Relaxed structures from a DFT study of interstitial Ni at the Ga core of the 90° Shockley partial in GaP (F-43m)

They can include metastable forms and reference structures, such as a clean host or a free molecule. Learned potentials proposed many of the starting structures, and made any amorphous part.

The defect in the dipole's cell (Ga288NiP288), relaxed in r2SCAN:
577
Lattice="18.8726 -18.9398 0.0166 21.1277 18.9398 -0.0294 0 0 15.4207" pbc="T T T"
P 15.071 -13.011 0.009
Ga 17.305 -12.22 0.01
Ga 23.949 -12.209 0.008
P 17.28 -9.855 0.007
P 23.925 -9.855 0.005
P 10.558 -9.839 0.026
Ga 19.512 -9.071 0.005
P 19.553 -6.707 0.005
P 26.16 -6.727 0.003
Ga 28.374 -5.969 0.022
Ga 8.265 -5.861 0.018
Ga 21.781 -5.918 0.003
P 21.908 -3.551 0
P 28.436 -3.599 0.017
P 8.155 -3.506 0.027
P 3.243 -0.402 0.038
P 17.854 -0.404 0.002
Ga 1.011 0.4 -0.001
Ga 7.567 0.392 0.036
P 34.072 2.72 0.003
P 20.347 2.762 -0.004
Ga 16.018 3.61 -0.002
Ga 22.585 3.567 -0.007
Ga 36.3 3.567 -0.013
P 22.688 5.927 -0.002
P 29.432 5.879 0.036
P 16.079 5.951 0.005
Ga 18.283 6.723 -0.001
Ga 24.927 6.713 0.003
Ga 31.676 6.706 0.003
P 11.667 9.045 -0.011
P 18.295 9.074 0.003
P 24.957 9.079 0
Ga 13.875 9.808 0.026
Ga 20.503 9.868 -0.005
Ga 27.192 9.88 0.011
P 20.455 12.228 -0.01
P 27.162 12.246 -0.002
Ga 16.041 12.943 -0.007
Ga 22.669 13.021 -0.012
Ga 18.108 16.151 -0.023
Ga 29.415 3.488 0.09
P 13.846 12.155 0.068
Ga 30.653 -2.895 0.226
Ga 13.42 0.587 0.208
P 31.254 -0.6 0.75
Ga 11.194 0.587 1.242
P 33.318 -0.599 1.642
P 11.874 -3.468 1.711
P 10.57 2.819 1.805
P 16.314 -16.169 1.934
Ga 18.533 -15.369 1.937
P 18.425 -13.011 1.935
P 25.045 -13.015 1.922
Ga 13.915 -12.249 1.939
Ga 20.644 -12.224 1.933
P 13.915 -9.865 1.931
P 20.615 -9.864 1.93
P 27.218 -9.877 1.917
Ga 29.437 -9.152 1.929
Ga 16.16 -9.068 1.936
Ga 22.831 -9.077 1.931
P 29.429 -6.815 1.936
P 16.208 -6.695 1.939
P 22.862 -6.717 1.929
P 9.459 -6.584 1.949
Ga 18.454 -5.913 1.934
Ga 25.077 -5.943 1.927
Ga 11.739 -5.839 1.859
P 25.172 -3.579 1.922
P 4.751 -3.533 1.932
P 18.59 -3.548 1.936
Ga 33.741 -2.923 1.932
Ga 27.382 -2.823 1.938
Ga 14.19 -2.697 1.878
Ga 20.834 -2.748 1.924
P 27.708 -0.46 1.868
P 21.159 -0.393 1.907
Ga 4.365 0.416 1.945
Ga 23.419 0.41 1.857
Ga 37.737 0.412 1.892
P 4.056 2.772 1.918
P 17.055 2.764 1.927
P 23.706 2.765 1.911
Ga 32.834 3.444 1.932
Ga 25.983 3.535 1.92
Ga 6.251 3.567 1.905
Ga 19.267 3.559 1.927
Ga 12.728 3.667 1.891
P 32.792 5.849 1.92
P 19.366 5.919 1.927
P 26.06 5.91 1.925
P 12.768 5.993 1.921
Ga 8.367 6.721 1.876
Ga 14.982 6.714 1.932
Ga 21.584 6.719 1.927
P 14.983 9.057 1.949
P 21.612 9.081 1.926
P 28.339 9.091 1.942
Ga 17.185 9.843 1.932
Ga 23.837 9.878 1.927
P 17.141 12.197 1.931
P 23.801 12.24 1.92
Ga 19.337 13.002 1.92
Ga 26.028 13.052 1.928
P 19.213 15.361 1.905
Ga 21.403 16.171 1.901
P 21.086 18.532 1.902
Ga 9.441 -8.989 1.96
Ga 31.623 -6.062 2.039
Ga 6.96 -2.677 1.964
P 14.649 -0.372 1.977
P 6.613 -0.333 2.03
Ga 16.848 0.401 1.951
Ga 28.314 6.697 1.967
P 30.488 2.662 2.068
P 31.58 -3.722 2.172
Ga 29.858 0.371 2.379
P 11.397 -0.35 3.45
Ga 11.13 -2.698 3.746
Ga 26.604 0.39 3.747
Ga 34.287 0.391 3.716
Ga 9.482 3.616 3.745
Ga 26.118 -9.123 3.848
P 12.832 -6.635 3.833
Ga 24.126 -2.767 3.846
P 24.401 -0.407 3.821
P 36.579 -0.414 3.759
Ga 1.05 0.403 3.841
P 34.043 2.742 3.837
P 7.311 2.79 3.839
P 13.765 2.785 3.813
Ga 22.6 3.566 3.843
Ga 36.294 3.555 3.825
P 22.705 5.934 3.848
P 9.466 5.961 3.793
Ga 11.668 6.726 3.847
P 24.988 9.112 3.849
P 20.447 12.217 3.847
P 27.247 12.352 3.848
Ga 22.659 13.014 3.844
P 22.52 15.372 3.833
Ga 18.107 16.169 3.825
P 19.637 -16.175 3.864
Ga 21.841 -15.374 3.866
P 15.067 -13.022 3.862
P 21.741 -13.019 3.86
Ga 17.302 -12.228 3.861
Ga 23.951 -12.242 3.853
P 17.281 -9.864 3.86
P 23.911 -9.888 3.855
P 10.562 -9.847 3.873
Ga 19.512 -9.076 3.858
Ga 12.802 -9.025 3.853
P 26.119 -6.781 3.855
P 19.555 -6.713 3.857
Ga 28.336 -6.095 3.862
Ga 15.098 -5.871 3.865
Ga 21.78 -5.92 3.854
Ga 8.372 -5.623 3.876
P 28.329 -3.772 3.851
P 21.904 -3.558 3.85
P 34.826 -3.624 3.877
P 15.207 -3.501 3.872
P 8.237 -3.162 3.892
Ga 3.596 -2.759 3.865
Ga 17.494 -2.737 3.863
Ni 9.392 -1.252 3.928
P 3.272 -0.399 3.863
P 17.842 -0.388 3.913
Ga 13.57 0.42 3.903
Ga 20.096 0.407 3.865
P 27.078 2.722 3.872
P 20.36 2.765 3.851
Ga 15.972 3.556 3.85
P 16.053 5.912 3.859
P 29.428 5.872 3.919
Ga 18.263 6.698 3.854
Ga 24.945 6.734 3.85
Ga 31.678 6.694 3.856
P 11.661 9.064 3.856
P 18.284 9.054 3.855
Ga 13.88 9.793 3.885
Ga 20.493 9.857 3.853
Ga 27.23 9.951 3.859
P 13.862 12.131 3.925
Ga 16.04 12.957 3.865
Ga 7.671 0.435 4.038
Ga 29.401 3.481 3.985
Ga 30.442 -2.924 4.102
P 29.877 -0.614 4.645
Ga 10.054 0.522 5.286
P 27.804 -0.605 5.513
P 33.411 -0.464 5.691
Ga 37.711 0.402 5.699
P 10.514 2.795 5.67
Ga 8.373 6.712 5.734
P 21.094 18.541 5.734
P 16.292 -16.176 5.784
Ga 18.52 -15.38 5.79
P 18.417 -13.019 5.791
P 25.045 -13.011 5.785
Ga 13.948 -12.211 5.79
Ga 20.638 -12.232 5.789
P 20.607 -9.871 5.788
P 27.221 -9.879 5.773
P 13.931 -9.84 5.78
Ga 16.173 -9.059 5.786
Ga 22.823 -9.086 5.78
Ga 29.433 -9.13 5.801
Ga 9.442 -8.995 5.794
P 29.428 -6.791 5.81
P 16.219 -6.694 5.781
P 22.85 -6.729 5.783
P 9.458 -6.591 5.79
Ga 25.065 -5.968 5.782
Ga 18.462 -5.913 5.784
Ga 11.738 -5.841 5.794
P 4.723 -3.55 5.807
P 18.598 -3.553 5.781
P 25.138 -3.613 5.781
P 11.851 -3.461 5.828
Ga 27.344 -2.915 5.761
Ga 20.841 -2.753 5.78
Ga 33.722 -2.831 5.789
Ga 6.916 -2.683 5.801
Ga 14.145 -2.683 5.845
P 21.167 -0.399 5.786
Ga 4.255 0.412 5.829
Ga 16.698 0.406 5.836
Ga 23.394 0.421 5.766
P 4.056 2.775 5.779
P 17.034 2.759 5.784
P 23.689 2.774 5.779
Ga 19.26 3.548 5.776
Ga 6.256 3.573 5.77
Ga 12.731 3.559 5.751
Ga 25.951 3.562 5.774
Ga 32.916 3.551 5.804
P 12.746 5.916 5.764
P 19.362 5.912 5.78
P 26.05 5.929 5.785
P 32.841 5.919 5.78
Ga 14.959 6.683 5.789
Ga 21.583 6.71 5.776
Ga 28.3 6.721 5.818
P 14.973 9.033 5.809
P 21.61 9.072 5.777
P 28.334 9.106 5.791
Ga 17.18 9.823 5.783
Ga 23.835 9.867 5.775
P 17.145 12.177 5.782
P 23.795 12.229 5.77
Ga 19.335 13.005 5.773
Ga 26.019 13.04 5.767
P 19.212 15.369 5.759
Ga 21.404 16.177 5.762
Ga 31.631 -6.051 5.865
P 31.598 -3.707 5.95
P 6.433 -0.365 5.88
P 30.682 2.709 5.926
P 14.403 -0.325 5.956
Ga 31.277 0.412 6.231
P 9.789 -0.383 7.465
Ga 10.394 -2.679 7.606
P 24.555 -0.406 7.631
Ga 26.856 0.393 7.582
Ga 34.523 0.376 7.572
Ga 9.495 3.609 7.63
P 19.633 -16.174 7.719
Ga 21.84 -15.375 7.721
P 15.071 -13.011 7.721
P 21.747 -13.015 7.716
Ga 17.305 -12.22 7.721
Ga 23.95 -12.208 7.701
P 17.28 -9.855 7.718
P 23.925 -9.855 7.706
P 10.558 -9.84 7.726
Ga 12.809 -9.055 7.715
Ga 19.511 -9.071 7.716
Ga 26.139 -9.085 7.699
P 12.861 -6.684 7.702
P 19.553 -6.707 7.716
P 26.161 -6.728 7.71
Ga 28.374 -5.969 7.73
Ga 8.263 -5.86 7.725
Ga 15.118 -5.903 7.715
Ga 21.781 -5.918 7.712
P 21.908 -3.552 7.711
P 28.436 -3.6 7.725
P 34.819 -3.649 7.703
P 8.154 -3.505 7.707
P 15.269 -3.544 7.726
Ga 3.607 -2.751 7.739
Ga 17.528 -2.755 7.719
Ga 24.135 -2.755 7.703
P 17.85 -0.405 7.713
P 36.724 -0.421 7.659
Ga 1.023 0.4 7.728
Ga 20.079 0.406 7.696
P 27.114 2.741 7.676
P 34.072 2.72 7.713
P 7.332 2.775 7.699
P 20.346 2.762 7.708
P 13.818 2.879 7.707
Ga 16.01 3.604 7.711
Ga 22.584 3.567 7.704
Ga 36.3 3.567 7.698
P 16.075 5.946 7.717
P 22.688 5.927 7.709
P 29.432 5.878 7.742
P 9.466 5.953 7.657
Ga 11.674 6.703 7.69
Ga 18.28 6.72 7.709
Ga 24.927 6.713 7.713
Ga 31.676 6.705 7.708
P 11.667 9.042 7.7
P 18.294 9.072 7.713
P 24.957 9.079 7.709
Ga 13.874 9.806 7.737
Ga 20.502 9.868 7.705
Ga 27.192 9.88 7.72
P 20.455 12.227 7.701
P 27.162 12.247 7.702
Ga 16.041 12.942 7.704
Ga 22.669 13.022 7.699
P 22.527 15.381 7.699
Ga 18.108 16.15 7.69
P 3.263 -0.397 7.782
Ga 7.568 0.397 7.764
Ga 29.415 3.487 7.798
P 13.846 12.153 7.779
Ga 30.653 -2.895 7.933
Ga 13.391 0.581 7.959
P 31.253 -0.6 8.458
Ga 11.176 0.583 9.058
P 33.316 -0.598 9.352
P 11.776 -3.431 9.493
P 10.561 2.831 9.544
P 16.315 -16.168 9.644
Ga 18.535 -15.369 9.648
P 18.427 -13.012 9.645
P 25.04 -12.986 9.622
Ga 20.646 -12.225 9.643
P 13.915 -9.868 9.648
P 20.616 -9.865 9.64
P 27.219 -9.871 9.623
Ga 16.161 -9.07 9.649
Ga 22.832 -9.079 9.637
Ga 29.438 -9.147 9.638
P 29.429 -6.811 9.645
P 22.864 -6.719 9.637
P 9.45 -6.62 9.648
Ga 18.455 -5.915 9.647
Ga 25.078 -5.943 9.635
Ga 11.715 -5.816 9.586
P 25.174 -3.579 9.63
Ga 33.739 -2.922 9.642
Ga 27.383 -2.823 9.646
Ga 14.134 -2.7 9.615
Ga 20.838 -2.75 9.638
P 27.708 -0.461 9.577
P 21.16 -0.395 9.616
Ga 23.42 0.408 9.567
Ga 37.735 0.413 9.604
P 4.065 2.765 9.629
P 17.05 2.759 9.638
P 23.706 2.762 9.621
Ga 32.833 3.445 9.641
Ga 25.982 3.53 9.629
Ga 6.237 3.609 9.604
Ga 19.263 3.557 9.637
Ga 12.723 3.67 9.612
P 32.79 5.849 9.628
P 19.364 5.918 9.637
P 26.058 5.904 9.635
P 12.767 5.995 9.636
Ga 8.369 6.729 9.581
Ga 14.982 6.714 9.645
Ga 21.583 6.719 9.636
P 21.613 9.082 9.635
P 28.335 9.078 9.648
Ga 17.185 9.842 9.642
Ga 23.838 9.879 9.635
P 17.141 12.196 9.642
P 23.806 12.245 9.629
Ga 19.337 13.002 9.631
Ga 26.035 13.054 9.633
P 19.21 15.36 9.621
Ga 21.398 16.17 9.622
P 21.081 18.531 9.618
Ga 13.914 -12.251 9.651
Ga 9.441 -9.014 9.662
P 16.208 -6.699 9.655
Ga 31.623 -6.06 9.749
P 18.594 -3.551 9.655
P 4.811 -3.522 9.657
Ga 7.052 -2.682 9.685
P 14.65 -0.386 9.693
Ga 4.426 0.407 9.686
Ga 16.847 0.395 9.663
Ga 28.312 6.687 9.675
P 14.983 9.056 9.66
P 6.712 -0.329 9.808
P 30.487 2.662 9.776
P 31.579 -3.72 9.882
Ga 29.857 0.371 10.087
P 11.336 -0.357 11.264
Ga 34.282 0.392 11.425
P 12.82 -6.631 11.546
Ga 10.76 -2.65 11.478
P 24.401 -0.409 11.53
P 36.571 -0.413 11.467
Ga 1.054 0.405 11.548
Ga 26.604 0.388 11.457
P 34.041 2.743 11.548
P 13.752 2.762 11.526
P 7.282 2.886 11.548
Ga 36.293 3.553 11.534
Ga 9.478 3.655 11.483
P 9.467 5.993 11.506
P 22.538 15.374 11.543
Ga 18.101 16.17 11.536
P 19.642 -16.173 11.574
Ga 21.85 -15.378 11.577
P 15.068 -13.025 11.571
P 21.744 -13.021 11.57
Ga 17.303 -12.23 11.571
Ga 23.949 -12.233 11.565
P 10.559 -9.856 11.584
P 17.284 -9.866 11.57
P 23.91 -9.881 11.565
Ga 19.514 -9.078 11.568
Ga 26.118 -9.12 11.556
Ga 12.796 -9.023 11.565
P 26.119 -6.778 11.564
P 19.559 -6.716 11.567
Ga 28.337 -6.093 11.572
Ga 15.089 -5.874 11.576
Ga 21.784 -5.924 11.565
Ga 8.337 -5.762 11.583
P 28.329 -3.77 11.561
P 21.911 -3.561 11.56
P 34.822 -3.623 11.588
P 15.191 -3.505 11.583
P 8.354 -3.35 11.585
Ga 3.622 -2.761 11.575
Ga 24.131 -2.769 11.556
Ga 17.485 -2.739 11.574
P 3.28 -0.403 11.569
P 17.848 -0.392 11.621
Ga 13.547 0.384 11.605
Ga 20.1 0.404 11.574
P 27.077 2.719 11.582
P 20.358 2.762 11.56
Ga 15.959 3.543 11.561
Ga 22.597 3.562 11.552
P 16.049 5.904 11.57
P 22.7 5.928 11.558
P 29.427 5.868 11.629
Ga 11.672 6.74 11.56
Ga 18.26 6.694 11.564
Ga 24.939 6.722 11.56
Ga 31.678 6.688 11.566
P 11.664 9.075 11.567
P 18.284 9.052 11.566
P 24.977 9.096 11.559
Ga 13.883 9.799 11.595
Ga 20.493 9.856 11.563
Ga 27.217 9.913 11.569
P 13.862 12.136 11.636
P 20.45 12.217 11.558
P 27.217 12.301 11.557
Ga 16.041 12.959 11.576
Ga 22.663 13.015 11.554
Ga 29.4 3.478 11.696
Ga 30.442 -2.922 11.812
Ga 7.721 0.577 11.798
P 29.877 -0.612 12.355
Ga 9.938 0.568 12.877
P 27.804 -0.605 13.224
P 33.41 -0.463 13.402
Ga 37.705 0.402 13.404
P 10.524 2.815 13.389
Ga 8.371 6.729 13.448
P 21.085 18.539 13.431
P 16.293 -16.176 13.493
Ga 18.52 -15.379 13.498
P 18.418 -13.019 13.501
P 25.039 -12.985 13.505
Ga 13.948 -12.215 13.498
Ga 20.639 -12.232 13.499
P 20.609 -9.871 13.498
P 27.22 -9.866 13.486
P 13.932 -9.845 13.484
Ga 16.174 -9.061 13.494
Ga 22.825 -9.088 13.495
Ga 29.434 -9.124 13.512
Ga 9.441 -9.018 13.512
P 29.428 -6.786 13.521
P 16.22 -6.697 13.487
P 22.852 -6.73 13.496
P 9.45 -6.625 13.51
Ga 25.067 -5.969 13.494
Ga 18.464 -5.915 13.491
Ga 11.711 -5.817 13.491
P 18.606 -3.555 13.482
P 25.14 -3.614 13.493
P 4.788 -3.548 13.496
P 11.763 -3.426 13.493
Ga 27.346 -2.915 13.473
Ga 20.847 -2.754 13.486
Ga 33.72 -2.83 13.5
Ga 7.012 -2.694 13.497
Ga 14.095 -2.682 13.532
P 21.169 -0.401 13.496
Ga 4.276 0.399 13.524
Ga 16.708 0.403 13.542
Ga 23.395 0.419 13.476
P 4.06 2.768 13.492
P 17.036 2.757 13.492
P 23.688 2.771 13.489
Ga 19.261 3.548 13.485
Ga 6.241 3.608 13.497
Ga 12.726 3.571 13.458
Ga 25.95 3.558 13.484
Ga 32.914 3.551 13.515
P 12.754 5.927 13.473
P 19.362 5.912 13.49
P 26.047 5.924 13.495
P 32.84 5.919 13.493
Ga 14.963 6.69 13.499
Ga 21.583 6.71 13.486
Ga 28.298 6.711 13.531
P 14.977 9.039 13.518
P 21.611 9.073 13.488
P 28.33 9.093 13.504
Ga 17.183 9.826 13.493
Ga 23.837 9.867 13.487
P 17.147 12.179 13.492
P 23.798 12.23 13.48
Ga 19.337 13.006 13.482
Ga 26.026 13.035 13.481
P 19.21 15.369 13.464
Ga 21.402 16.176 13.462
Ga 31.632 -6.048 13.576
P 6.467 -0.38 13.55
P 14.42 -0.332 13.648
P 30.681 2.709 13.638
P 31.596 -3.705 13.661
Ga 31.277 0.413 13.944
P 9.777 -0.375 15.086
Ga 10.389 -2.663 15.332
P 24.555 -0.406 15.342
Ga 26.856 0.393 15.294
Ga 34.523 0.377 15.283
Ga 9.495 3.624 15.327
P 19.63 -16.174 15.427
Ga 21.837 -15.374 15.429
P 21.745 -13.014 15.427
Ga 12.81 -9.056 15.414
Ga 26.139 -9.084 15.415
P 12.862 -6.685 15.384
Ga 15.119 -5.902 15.417
P 34.819 -3.648 15.412
P 15.275 -3.542 15.396
Ga 3.611 -2.754 15.42
Ga 17.532 -2.755 15.41
Ga 24.136 -2.755 15.414
P 36.725 -0.42 15.368
Ga 20.081 0.407 15.406
P 27.114 2.741 15.387
P 7.335 2.773 15.4
P 13.829 2.888 15.407
P 9.463 5.964 15.368
Ga 11.674 6.706 15.397
P 22.53 15.379 15.39
